Computed values

[r2SCAN on HSE06 geometries] diamond cubic Si, technetium on a lattice site (Tc_Si), charge 0, spin 1/2, about D2d symmetry, nucleus: Si with 4 Si at 2.35 to 2.36 Å, 3.87 Å from the atom with the most spin, mean of 8 alike: spin density integrated over the atom's Voronoi cell = 0.004 electrons